rev-vdW-DF2 run on Co(0001) with adsorbed TaCl5 and no other surface species or termination layer, adsorbed without dissociation, 1.19/nm² (remark: the same calculation in r2SCAN+rVV10 missed its lab check) finished: ΔE_ads (negative means binding) = -2.71 eV
ωB97M-V//r2SCAN+rVV10 run on NEt3 adsorbed on amorphous SiO2 with 4.1 Si-CH3 per nm², adsorbed without dissociation, 0.69/nm² (remark: not checked against measurements; one small patch, and a learned potential made the glass) finished: ΔE_ads (negative means binding) = -0.77 eV
r2SCAN+rVV10 run on SiI4 adsorbed on the clean RuAl(110) surface, adsorbed without dissociation, 1.00/nm² (remark: this method missed its lab check; at best metastable, as a reacted form is lower in r2SCAN+rVV10) finished: ΔE_ads (negative means binding) = -2.67 eV
RPBE//rev-vdW-DF2 run on CH3CHCH2/δ-Ni2Si(100) (Ni-terminated, axes b < a < c) (remark: the same calculation in rev-vdW-DF2 missed its lab check) finished: binding energy to the surface (negative if bound) = -0.62 eV, formation energy relative to CH4(g) and H2(g) = 2.42 eV
vdW-DF2 run on Cu(111) with adsorbed CF3COOH and no other surface species or termination layer, adsorbed without dissociation, 1.14/nm² (remark: the same calculation in r2SCAN+rVV10 missed its lab check) finished: ΔE_ads (negative means binding) = -0.30 eV
HSE06-D3//r2SCAN+rVV10 run on SnCl4 adsorbate on a hydroxylated α-Al2O3(0001) surface with a bridging OH coverage of 15.3 per nm², adsorbed without dissociation, 0.73/nm² (remark: not checked against measurements; a bond of the surface opens) finished: ΔE_ads (negative means binding) = -1.28 eV
RPBE//rev-vdW-DF2 run on Al(CH3)ClI adsorbate on the aluminum-terminated (001) face of θ-CuAl2 (remark: the same calculation in rev-vdW-DF2 missed its lab check) finished: binding energy to the surface (negative if bound) = -1.05 eV, formation energy with Al(s), CH4(g), HCl(g), HI(g) and H2(g) as reference species = -2.37 eV
r2SCAN+rVV10 run on RuCp2 adsorbed on bare anatase TiO2(101), coverage 0.86 per nm², intact (remark: not checked against measurements) finished: ΔE_ads (negative means binding) = -0.67 eV